DFT results

Within GGA-PBEsol, a neutral H vacancy defect in LaOH (R3̄m, no. 166) (simulation box of 24 atoms) is found to have a net spin moment of the cell of 1 μB and a largest spin moment on one atom of 0.050 μB.
Within PBEsol+U, a Pb atom occupying a Mn lattice site in Rb₂MnF₅ (P4/mmm, no. 123) (1/4 substitution) is found to have a net spin moment of the cell of 3 μB and a largest spin moment on one atom of 3.682 μB.